- RhAuGa3 (C2/m, #12): PET-MAD-S 1.6 (machine-learned potential) (remark: doubtful) volume 16.6 Å³/atom